Computed values

Crystal	Space group	System	Functional	Remark	γ_surf [J m-2]
ScTiFe4Ge2	P4/mmm	(110) surface	r²SCAN	perhaps lowered by a distortion	1.44
FeTaO4	P2/c	(22-1)-oriented surface	r²SCAN	-	0.93
SrRh2Ge2	I4/mmm	(116)-oriented surface	r²SCAN	-	1.19
eta-carbide Mo6Ni6C	-	(311)-oriented surface, without spin polarization	r²SCAN	-	2.96
Cu2HgSiTe3Se	Cm	(110)-oriented surface	r²SCAN+rVV10	-	0.49
ThRuAlH2	P63/mmc	(10-13) surface	r²SCAN	-	1.33
NiZnAs	P-43m	(110)-oriented surface, without spin polarization	r²SCAN	-	0.98
MgZrN2	I41/amd	(105)-oriented surface	r²SCAN	-	1.62